Crystal & Space group & Method & N(E) within ~0.4 eV of E$_F$ [states/eV per atom] & Spin polarization near E$_F$ [%] & Largest atomic spin magnetic moment [Bohr magnetons] \\
\hline
6H-BaFeO$_3$ & No. 194 & MS-PBEl & 0.216 & -98.24 & 3.820 \\